Computed values

The (001) facet of tetragonal HfCo4Ge6 (space group No. 121) (12.8 Å thin film) was studied in DFT (PBEsol), where its surface formation energy equals 1.43 J m-2.